* amorphous 5:1:6 indium-gallium-zinc oxide, In atom (bonded to 6 O at 2.11 to 2.36 Å), quenched, defect-free, sample ID 7: LAK on r²SCAN geometries (remark: such values missed their lab check, which had only other elements; a learned potential made the glass; the sign means little, as η is near 1) QCC C_Q for In-115 168 MHz
* amorphous indium-zinc oxide (1:1 In:Zn), In atom (bonded to 6 O; 3.55 Å from the defect) at interstitial H (charge -1; as a hydroxyl; nearest metals Zn at 2.5 Å, Zn at 2.6 Å, Zn at 2.7 Å, In at 2.9 Å and Zn at 3.2 Å): r²SCAN (remark: such values missed their lab check, which had only other elements; a learned potential made the glass; it may ionize in a larger cell; metals trap two of the electrons, and in HSE06 such forms are almost never as stable as charge +1) QCC C_Q for In-115 -137 MHz, quadrupolar asymmetry 0.22
* amorphous indium-zinc oxide (5:1 In:Zn), In atom (bonded to 5 O; 3.95 Å from the defect) at an O vacancy (charge +2; the missing O was bonded to 3 In; nearest metals In at 2.3 Å, In at 2.4 Å, In at 2.4 Å, In at 3.2 Å and In at 3.5 Å): r²SCAN (remark: such values missed their lab check, which had only other elements; a learned potential made the glass) QCC C_Q for In-115 -250 MHz, quadrupolar asymmetry 0.84
* amorphous 5:1:3 indium-gallium-zinc oxide, In atom (bonded to 5 O at 2.08 to 2.22 Å), quenched, defect-free, sample ID 6: LAK on r²SCAN geometries (remark: such values missed their lab check, which had only other elements; a learned potential made the glass) QCC C_Q for In-115 104 MHz
* amorphous 2:3:1 indium-gallium-zinc oxide, In atom (with a share of the trapped electrons; neighbours O at 2.12, 2.19, 2.21 and 2.49 Å; nearest metal In at 2.70 Å; 3.76 Å from the defect) at interstitial H (charge -1; as a hydroxyl; nearest metals Ga at 2.4 Å, Ga at 2.5 Å, In at 2.6 Å, Ga at 2.8 Å and In at 3.2 Å): r²SCAN (remark: such values missed their lab check, which had only other elements; a learned potential made the glass; the structure isn't a minimum in HSE06; metals trap two of the electrons, and in HSE06 such forms are almost never as stable as charge +1) QCC C_Q for In-115 -302 MHz, quadrupolar asymmetry 0.25
* amorphous indium-gallium oxide (1:5 In:Ga), In atom (bonded to 5 O; 3.88 Å from the defect) at an O vacancy holding two H (charge 0; as two H on metals; the missing O was bonded to 3 Ga; nearest metals Ga at 2.0 Å, Ga at 2.1 Å, Ga at 2.5 Å, Ga at 3.4 Å and In at 3.5 Å): r²SCAN (remark: such values missed their lab check, which had only other elements; a learned potential made the glass) QCC C_Q for In-115 -299 MHz, quadrupolar asymmetry 0.71
* amorphous 2:1:3 indium-gallium-zinc oxide, In atom (bonded to 5 O; 3.99 Å from the defect) at an O vacancy (charge +2; the missing O was bonded to 2 In and 2 Zn; nearest metals Zn at 1.8 Å, In at 2.6 Å, Zn at 2.6 Å, In at 2.7 Å and In at 3.4 Å): HSE06 on r²SCAN geometries (remark: such values missed their lab check, which had only other elements; a learned potential made the glass; includes a lasting rearrangement of the glass) QCC C_Q for In-115 189 MHz
* amorphous InGaZnO4 quenched at 270 K/ps, In atom (bonded to 5 O and 1 H; to 6 O without the defect; 1.93 Å from the defect) at an O vacancy with one H 3.0 Å away (charge -1; as H on metal; the missing O was bonded to 1 In, 1 Ga and 1 Zn; the metals nearest to the vacant site are Zn at 1.6 Å, In at 2.0 Å, Ga at 2.5 Å, Zn at 3.1 Å and Zn at 3.5 Å): HSE06 on r²SCAN geometries (remark: such values missed their lab check, which had only other elements; a learned potential made the glass; it may ionize in a larger cell; metals trap two of the electrons, and in HSE06 such forms are almost never as stable as charge +1; includes a lasting rearrangement of the glass) QCC C_Q for In-115 200 MHz
* amorphous indium-zinc oxide (1:2 In:Zn), In atom (bonded to 5 O at 2.08 to 2.20 Å), quenched, defect-free, sample ID 6: LAK on r²SCAN geometries (remark: such values missed their lab check, which had only other elements; a learned potential made the glass; the sign means little, as η is near 1) QCC C_Q for In-115 178 MHz
* amorphous 3:1:1 indium-gallium-zinc oxide, In atom (bonded to 5 O; 3.78 Å from the defect) at an O vacancy (charge +2; the missing O was bonded to 2 In and 1 Ga; nearest metals Ga at 2.1 Å, In at 2.2 Å, In at 2.3 Å, In at 3.1 Å and Zn at 3.4 Å): HSE06 on r²SCAN geometries (remark: such values missed their lab check, which had only other elements; a learned potential made the glass) QCC C_Q for In-115 -312 MHz
* amorphous indium-gallium oxide (2:1 In:Ga), In atom (bonded to 5 O; 3.84 Å from the defect) at an O vacancy holding one H (charge -1; as H on metal; the missing O was bonded to 2 In and 1 Ga; nearest metals In at 1.6 Å, Ga at 1.8 Å, In at 2.2 Å, In at 3.5 Å and In at 3.5 Å): LAK on r²SCAN geometries (remark: such values missed their lab check, which had only other elements; a learned potential made the glass; it may ionize in a larger cell; metals trap two of the electrons, and in HSE06 such forms are almost never as stable as charge +1) QCC C_Q for In-115 180 MHz
* amorphous In-Ga-Zn oxide (In:Ga:Zn = 1:4:1), In atom (bonded to 6 O; 3.99 Å from the defect) at interstitial H (charge -1; as a hydroxyl; nearest metals Ga at 2.4 Å, Ga at 2.5 Å, In at 2.5 Å, Ga at 3.3 Å and Ga at 3.5 Å): LAK on r²SCAN geometries (remark: such values missed their lab check, which had only other elements; a learned potential made the glass; the structure isn't a minimum in HSE06; metals trap two of the electrons, and in HSE06 such forms are almost never as stable as charge +1; includes a lasting rearrangement of the glass; the sign means little, as η is near 1) QCC C_Q for In-115 106 MHz
* amorphous In-Ga-Zn oxide (In:Ga:Zn = 4:1:1), In atom (with a share of the trapped electrons; neighbours O at 2.19, 2.32, 2.33 and 2.62 Å; nearest metal In at 2.94 Å; 1.34 Å from the defect) at an O vacancy (charge 0; the missing O was bonded to 2 In and 1 Ga; nearest metals In at 1.3 Å, In at 1.9 Å, Ga at 2.6 Å, Zn at 3.1 Å and In at 3.9 Å): HSE06 on r²SCAN geometries (remark: such values missed their lab check, which had only other elements; a learned potential made the glass; the sign means little, as η is near 1) QCC C_Q for In-115 -380 MHz, quadrupolar asymmetry 0.92
* amorphous 10:1:1 indium-gallium-zinc oxide, In atom (bonded to 5 O; 3.13 Å from the defect) at interstitial H (charge -1; as H on metal; nearest metals Zn at 1.9 Å, Ga at 2.0 Å, In at 2.1 Å, In at 3.1 Å and In at 3.1 Å): HSE06 on r²SCAN geometries (remark: such values missed their lab check, which had only other elements; a learned potential made the glass; usually not the lowest form at this charge) QCC C_Q for In-115 -387 MHz
* amorphous 1:3:2 indium-gallium-zinc oxide, In atom (bonded to 5 O at 2.03 to 2.47 Å), quenched, defect-free, sample ID 6: LAK on r²SCAN geometries (remark: such values missed their lab check, which had only other elements; a learned potential made the glass) QCC C_Q for In-115 -378 MHz
* amorphous indium-zinc oxide (2:1 In:Zn), In atom (bonded to 5 O; to 6 O without the defect; 2.20 Å from the defect) at an O vacancy (charge 0; the missing O was bonded to 3 In and 1 Zn; nearest metals In at 1.7 Å, In at 2.2 Å, Zn at 2.3 Å, In at 2.7 Å and Zn at 3.4 Å): LAK on r²SCAN geometries (remark: such values missed their lab check, which had only other elements; a learned potential made the glass; it may ionize in a larger cell) QCC C_Q for In-115 160 MHz